DFT results

Compound & Method & Interface separation energy [J m-2] & Shortest distance across the interface [Å] & Work function of Cu$_{3}$Sn minus that of Hf$_{2}$S [eV] \\
\hline
Cu$_{3}$Sn(001)/Hf$_{2}$S(10-12) junction & r2SCAN+rVV10 & 2.83 & 2.46 & 0.69 \\